Calculated properties

crystal  space group  case  method  remark  result
alpha-CsCrCl$_{3}$  P6$_{3}$/mmc, hexagonal  spin-restricted  DFT (LDA)  doubtful: it includes the strain energy of another functional's geometry  total energy with respect to the ferromagnetically initialized calculation 839.3 meV per Cr atom
InGaPAs  P3m1  +2.4% biaxial strain in the (0001) plane, other dimensions held  GFN1-xTB (tight binding)  -  elastic strain energy 12.00 meV/atom; average in-plane normal stress (+ tensile, − compressive) 3.098 GPa
wurtzite MgS  P6$_{3}$mc, hexagonal  -  DFT (LDA)  -  hole effective mass (harmonic mean over directions) 0.653 m₀
Ga4PAs3  Amm2  -1.5% biaxial strain in the (001) plane  DFT (r2SCAN)  -  lattice parameter a 3.911 Å; lattice parameter b 7.819 Å; lattice parameter c 11.36 Å; mass density 5.113 g/cc; mean nearest-neighbour distance 2.396 Å; smallest first-neighbour distance of phosphorus 2.371 Å